Computed values

GGA-PBEsol gives Rb2TiCl2I4 (space group C2/m) a calculated smallest direct gap of 0.971 eV.